formula; space group; case; method; calculated band gap [eV]
BaSrRhGe; R3m; -3% biaxial strain in the (0001) plane; SG4; 0.00
WIrCo₂; Cmcm; -0.8% (010) biaxial strain; PBEsol; 0.00